crystal & system & functional & remark & result \\
\hline
hydroxylated ($\bar{1}$11) surface of monoclinic ZrO$_2$, with 4.5 bridging OH groups per nm² & reaction Hf(OtBu)4 → Hf(OtBu)3* + OtBu* (Hf(OtBu)4 = tetrakis(tert-butoxo)hafnium), A = 1.33 nm² per cell & ωB97M-V//r2SCAN+rVV10 & r2SCAN+rVV10 missed its lab check on barriers; a lower path may exist; crowded by its periodic images; the saddle may be that of another motion & apparent barrier (transition state vs. separated reactants) -1.89 eV \\
bare Pt(111) & reaction Ru(tmm)(CO)3 → C7H5O3Ru* + H* (by C-H scission; Ru(tmm)(CO)3 = tricarbonyl(trimethylenemethane)ruthenium) at a full inhibitor layer of trimethoxy(propyl)silane (bound by Si(nPr)(OMe)3 → SiC6H15O3* + ½ H2; 1.8 per nm²), 1.67 nm² cell & r2SCAN+rVV10 & not checked against measurements; an unconfirmed saddle & apparent barrier (transition state vs. separated reactants) 1.02 eV; E$_{TS}$ − E$_{IS}$, with the adsorbed state as initial state (IS) 1.61 eV; ΔE$_{TS}$ = E$_{TS}$(with inhibitor) − E$_{TS}$(without inhibitor), best site on each surface 4.05 eV \\
amorphous SiO2 with 1.4 free OH per nm² & etch step (*O)3SiF + HF(g) + HF(g) → (*O)2SiF2 + *OH + HF(g) (HF breaking the Si-O back bond, with a second HF as the proton's relay), at the Si that starts bonded to F at 1.58, O at 1.63, O at 1.63 and O at 1.65 Å, whose 1.65 Å bond breaks, 1.45 nm² cell & rev-vdW-DF2//r2SCAN+rVV10 & r2SCAN+rVV10 missed its lab check on barriers; a lower path may exist; one patch of a glass that a learned potential made; one site of one small amorphous model; other bonds change too; the surface is metastable, as it has a lower form & E(TS) − E(separated reactants) 0.23 eV; activation energy of the reverse reaction starting from the adsorbed products 2.46 eV \\
amorphous organosilicate dielectric (SiCOH) averaging 0.33 methyl groups per silicon atom (simulated as Si$_{30}$C$_{10}$O$_{55}$H$_{30}$) & reaction Si-O + HF → Si-F + H-O of one molecule with one Si-O bond, single reaction site picked for a low TS: breaking bond 1.63 Å, first shell of attacked Si 4 O, first shell of leaving O 2 Si, angle at leaving atom 127° & rev-vdW-DF2 on r2SCAN+rVV10 geometries & barely checked against measurements; the glass is a bond-switching model; probably about 0.2 eV too low, to judge by coupled cluster on molecules & saddle-point energy (isolated molecule + pristine glass taken as zero) 0.61 eV; activation energy relative to the molecule's lowest-energy state next to the bond 1.13 eV \\
a-Si$_3$N$_4$ with 4.3 NH$_2$/nm² and 4.3 NH/nm² & reaction RuCpEt(CO)2 → Ru(C5H5)Et(CO)* + CO (RuCpEt(CO)2 = dicarbonyl(cyclopentadienyl)(ethyl)ruthenium) at a full inhibitor layer of acetic acid (bound by AcOH + NH2* → C2H3O2* + NH3; 4.3 per nm²), less one molecule per cell,, A = 1.16 nm² per cell & HSE06-D3(BJ)//r2SCAN+rVV10 & not checked against measurements; an unconfirmed saddle; its edge-sharing tetrahedra may be unusually reactive; one patch of a glass that a learned potential made; the slab has a lower form & apparent barrier (transition state vs. separated reactants) 1.60 eV; E$_{TS}$ − E$_{IS}$, with the adsorbed state as initial state (IS) 2.46 eV; ΔE$_{TS}$ = E$_{TS}$(with inhibitor) − E$_{TS}$(without inhibitor), best site on each surface 0.27 eV \\
W (110), bare & reaction HfCl4 → HfCl3* + Cl* at a full inhibitor layer of tris(dimethylamino)(methyl)silane (bound by SiMe(NMe2)3 → SiC5H15N2* + C2H6N*; 1.3 per nm²), A = 1.48 nm² per cell & optB88-vdW//r2SCAN+rVV10 & not checked against measurements; a higher saddle may lie on the way; from a constrained structure, not a true saddle; the inhibitors move aside, over an unknown barrier; the top may be a constrained point on the way into the layer & apparent barrier (transition state vs. separated reactants) 0.28 eV; E$_{TS}$ − E$_{IS}$, with the adsorbed state as initial state (IS) 0.86 eV; ΔE$_{TS}$ = E$_{TS}$(with inhibitor) − E$_{TS}$(without inhibitor), best site on each surface 2.72 eV \\
Ru (0001), bare & reaction Hf(OtBu)4 → C16H35HfO4* + H* (by C-H scission; Hf(OtBu)4 = tetrakis(tert-butoxo)hafnium) at a full inhibitor layer of ethanol (bound by EtOH → C2H5O* + ½ H2; 5.7 per nm²), A = 1.57 nm² per cell & r2SCAN+rVV10 & not checked against measurements; the inhibitors move aside, over an unknown barrier & apparent barrier (transition state vs. separated reactants) 0.97 eV; E$_{TS}$ − E$_{IS}$, with the adsorbed state as initial state (IS) 1.84 eV; ΔE$_{TS}$ = E$_{TS}$(with inhibitor) − E$_{TS}$(without inhibitor), best site on each surface 3.28 eV; ΔE$_r$ for forming the adsorbed products from the non-interacting reactants 0.65 eV \\
Cu (111), bare & reaction CoCp2 → C10H9Co* + H* (by C-H scission; CoCp2 = bis(cyclopentadienyl)cobalt) at a full inhibitor layer of acetylacetone (enol) (bound by Hacac → C5H7O2* + ½ H2; 2.7 per nm²), A = 1.48 nm² per cell & rev-vdW-DF2//r2SCAN+rVV10 & not checked against measurements; the inhibitors move aside, over an unknown barrier & apparent barrier (transition state vs. separated reactants) 1.03 eV; E$_{TS}$ − E$_{IS}$, with the adsorbed state as initial state (IS) 1.69 eV; ΔE$_{TS}$ = E$_{TS}$(with inhibitor) − E$_{TS}$(without inhibitor), best site on each surface 1.03 eV; ΔE$_r$ for forming the adsorbed products from the non-interacting reactants 0.04 eV \\
amorphous Al2O3 with 7.2 OH per nm² & reaction O-H* + MoO2Cl2 → O-MoO2Cl* + HCl at a full inhibitor layer of ethanethiol (bound by EtSH + OH* → C2H5S* + H2O; 4.5 per nm²), 1.11 nm² cell & optB88-vdW//r2SCAN+rVV10 & not checked against measurements; an unconfirmed saddle; one patch of a glass that a learned potential made; the slab has a lower form & apparent barrier (transition state vs. separated reactants) 0.47 eV; E$_{TS}$ − E$_{IS}$, with the adsorbed state as initial state (IS) 1.48 eV \\
non-crystalline SiC hydrogenated to 42 at.% H (cell formula Si$_{40}$C$_{44}$H$_{60}$) & reaction Si-C + HF → Si-F + H-C of one molecule with one Si-C bond, lowest value found among bonds of this type & rev-vdW-DF2 on r2SCAN+rVV10 geometries & barely checked against measurements; the glass is a bond-switching model; probably about 0.2 eV too low, to judge by coupled cluster on molecules & saddle-point energy (isolated molecule + pristine glass taken as zero) 0.54 eV \\
amorphous HfO$_2$ with 6.7 OH per 100 Å² of surface & reaction O-H* + HfCp2Me2 → O-Hf(C5H5)2Me* + CH4 (HfCp2Me2 = bis(cyclopentadienyl)dimethylhafnium) at a full inhibitor layer of butanethiol (bound by BuSH + OH* → C4H9S* + H2O; 3.3 per nm²), A = 1.19 nm² per cell & r2SCAN+rVV10 & not checked against measurements; a spectator ligand has slipped on or left its metal; a surface atom is drawn up, over an unknown barrier; an unconfirmed saddle; one patch of a glass that a learned potential made & apparent barrier (transition state vs. separated reactants) 1.69 eV; E$_{TS}$ − E$_{IS}$, with the adsorbed state as initial state (IS) 2.40 eV; ΔE$_{TS}$ = E$_{TS}$(with inhibitor) − E$_{TS}$(without inhibitor), best site on each surface 2.12 eV \\
amorphous TiO$_2$ with 4.1 OH per 100 Å² of surface & reaction O-H* + HfCl4 → O-HfCl3* + HCl at a full inhibitor layer of butylphosphonic acid (bound by BuPO3H2 + OH* → PC4H10O3* + H2O; 3.4 per nm²), less one molecule per cell,, A = 1.46 nm² per cell & HSE06-D3(BJ)//r2SCAN+rVV10 & not checked against measurements; from a constrained structure, not a true saddle; one patch of a glass that a learned potential made; the products lie above the transition state; the reference layer relaxed to a lower form & apparent barrier (transition state vs. separated reactants) 0.42 eV; ΔE$_{TS}$ = E$_{TS}$(with inhibitor) − E$_{TS}$(without inhibitor), best site on each surface 2.10 eV \\